{"formula": "Pb2SnGeCl8", "sg": "P2/m", "xc": "DFT-PBE", "remark": "doubtful: the cell and its end members may not have kept one structure", "PbSnCl4–PbGeCl4 mixing energy (R-3m endmembers as reference) [meV atom⁻¹]": 2.520}